[B3LYP-D4/C-PCM] first transition state (TS1) along the pathway by which HBr breaks the Al–Sb bond of AlCl2(H2O)-SbH2 (a cluster representing AlSb) in water, 3 further explicit waters, etchant at 1 mol/L, its parts already together, direct path with no adduct; at this point: H transfer: r(Al–Sb_leaving) = 2.656 Å, magnitude of the imaginary frequency ν‡ = 1010 1/cm